K2IrMoO6 (P4/mmm) by PET-OMat-S (machine-learned potential) -> volume 12.4 A^3/atom
AgMo₇ (Im3̄m) by SevenNet-0 (machine-learned potential) -> volume 16.0 A^3/atom